Calculations on Ti3Cu4Al2 (P-3m1, no. 164) with r2SCAN yield a mean Bader charge (Ti) of 1.11 e, a mean Bader charge (Cu) of -1.24 e and a mean Bader charge (Al) of 0.82 e.
With r2SCAN, we obtain for SrO2 (strontium peroxide) (Immm, no. 71) a mean Bader charge (Sr) of 1.63 e and a mean Bader charge (O) of -0.81 e.
Calculations on Y6Fe2Pd (Immm) with r2SCAN yield a mean Bader charge (Y) of 1.05 e, a mean Bader charge (Fe) of -1.83 e and a mean Bader charge (Pd) of -2.63 e.
Calculations on Y5Mg (C2/m, no. 12) with r2SCAN yield a mean Bader charge (Y) of 0.26 e and a mean Bader charge (Mg) of -1.30 e.
With r2SCAN, we obtain for antifluorite disodium oxide a mean Bader charge (Na) of 0.82 e and a mean Bader charge (O) of -1.64 e.
With r2SCAN, we obtain for LuOsH5 (Cmcm) a mean Bader charge (Lu) of 1.99 e, a mean Bader charge (Os) of 0.12 e and a mean Bader charge (H) of -0.42 e.
Calculations on CaZnAl (Imm2, no. 44) with r2SCAN yield a mean Bader charge (Ca) of 1.33 e, a mean Bader charge (Zn) of -1.14 e and a mean Bader charge (Al) of -0.19 e.
With r²SCAN+U, we obtain for CaNiSnO(PO4)2 (Pnma, no. 62) a mean Bader charge (Ca) of 1.68 e, a mean Bader charge (Ni) of 1.41 e, a mean Bader charge (Sn) of 2.65 e, a mean Bader charge (P) of 3.88 e and a mean Bader charge (O) of -1.50 e.